Calculations on Li replacing Pd (11-fold site) in Pd2Ge (P31m) (sublattice concentration 1/18) with HISS yield a density of states within about 0.4 eV of the Fermi energy of 0.149 states/eV per atom.

Calculations on Na substituting for Sn in LiNbO3-type ZnSnO3 (R3c) (12.5% Na) with SCAN+rVV10 yield a calculated largest eigenvalue gap in the neighborhood of the Fermi level of 1.750 eV and a calculated gap between the highest occupied and lowest unoccupied levels of 0.000 eV. In experiments on undoped ZnSnO3 (R3c), the band gap is 3.4 eV.